compound  system  method  lowest Wiberg bond order from Pd to hydroxide  highest Wiberg bond order from Pd to hydroxide  Wiberg bond order from Pd to water
aqueous-phase [Pd(OH)5(H2O)]−  octahedral, singlet  ωB97M-V/SMD//B3LYP-D4 with no outer waters  0.43  0.59  0.21